Calculated properties

Crystal; Symmetry; System; Theory; Result
K3Ba2Cu2 intermetallic; P-6m2; -; GGA-PBEsol; heat of formation -0.01 eV per atom
MgTcB4; Pbam; -; a learned potential, quasi-harmonic to first order, on a structure that the potential relaxed and DFT didn't; MLIP-predicted c-axis CTE at room temperature 5.8 10⁻⁶/K
lithium ruthenium silicide (Li2RuSi); F-43m; -; r²SCAN; mean atomic volume 12.1 A^3/atom
magnesium lead arsenide (Mg2PbAs2); P-3m1; -; HSE; theoretical minimum direct band gap 0.88 eV
Hf2CoCuSn2 intermetallic; I-42d; -; r²SCAN; heat of formation -0.45 eV per atom
orthorhombic BaCl2; -; -; HSE; theoretical E_gap 6.30 eV
Cs3LaI4Br2; P4_2/m; -; DD-r2SCANH with spin-orbit coupling; excess of the smallest direct bandgap over the fundamental bandgap at the DD-r2SCANH level 0.00 eV
sodium lutetium scandium oxide (Na2LuScO4); R-3m; temperature: 300; Boltzmann equation in PET-MAD (on a structure that the potential relaxed and DFT didn't); "mean phonon thermal conductivity κ_ph at room temperature from the Peierls-Boltzmann equation with a learned interatomic potential 7.80 W/(m K); MLIP-BTE lattice thermal conductivity κ_L in the best-conducting direction at room temperature 10.50 W/(m K); MLIP-BTE phonon thermal conductivity at room temperature, minimised over all directions 2.20 W/(m K); max/min LTC anisotropy at room temperature (MLIP-BTE) 4.71; κ_L,avg (300 K, isotopically pure, BTE, MLIP) 7.80 W/(m K); mean frequency-normalised phonon linewidth at room temperature from MLIP-based Boltzmann transport 2.3 %"
lead sulfide (PbS); Cmcm; -; r2SCAN+rVV10; "minimum optical phonon frequency at q = 0 26 1/cm; highest zone-centre vibrational frequency including the LO shift 269 1/cm"
rubidium titanium oxide (Rb2TiO3); Cmcm; -; r2SCAN, of the electrons alone, at long wavelengths; "index of refraction (n) 1.796; birefringence Δn 0.162"
SnGe2O6; P-31m; -; r²SCAN; "mass density 6.57 g/cm^3; ΔE vs. competing phases 21 meV atom⁻¹; cohesive energy E_c 4.93 eV per atom"
Rb5TlS4; P-42m; -; time-dependent LDA; main peak position of the TDDFT energy-loss function 22.2 eV
Mg3NbON3; Pm-3m; temperature: 600, bands: hse06, doping: 21; r2SCAN's bands fitted to HSE06's (with spin-orbit coupling); signed HSE06+SOC energy gap of the underlying bands (negative = overlap) 0.77 eV
CaNb2O6; C2/m; -; r²SCAN; ion-clamped dielectric constant 3.99
RbBaLaTi3O9; Cm; -; r²SCAN; net spin moment 0.00 μ_B/atom
potassium tungsten selenide (KWSe2); P-1; -; r²SCAN; heat of formation -0.66 eV per atom
Sr5Ga5Si3H2; R3m; -; GGA-PBEsol; mean atomic volume 22.3 A^3/atom
copper sulfide (CuS); Amm2; -; GGA-PBEsol; ρ(300 K) for 8 nm × 8 nm wire 35.3 μΩ cm
LuIrC; P42/mmc; -; r2SCAN+rVV10; net spin moment 0.00 μ_B/atom
tantalum molybdenum arsenide (TaMoAs2); P-6m2; -; r²SCAN; net spin moment 0.00 μ_B/atom
Cs3Li2GeAs3; P-62m; -; r2SCAN+rVV10; mean atomic volume 31.2 A^3/atom
strontium iodide (SrI2); Fm-3m; -; HSE; theoretical minimum direct band gap 4.01 eV
KCu3S2; C2/m; -; GGA-PBE; "effective electron mass m_n* in the direction of lowest mass 0.235 m₀; effective electron mass m_n* in the direction of largest mass 0.319 m₀; electron effective mass for density of states calculations 0.257 m₀; energy of the next band above the CBM at the same k-point, relative to the CBM 0.80 eV; lowest hole effective mass in any crystal direction 0.312 m₀; highest hole effective mass in any crystal direction 8.573 m₀"
sodium beryllium phosphide (NaBeP); P6_3/mmc; -; r2SCAN+rVV10; heat of formation -0.59 eV per atom